Simulation summary

PBEsol gives a two-dimensional crystal of CaH2O2 (both in-plane lattice constants changed by -3%) (remark: without LO-TO splitting) a maximum zone-center phonon frequency (no LO-TO splitting) of 3803 cm^-1.

PET-MAD-S 1.6 (machine-learned potential) predicts that Al4TaTi [Amm2] has a compression modulus of 116 GPa.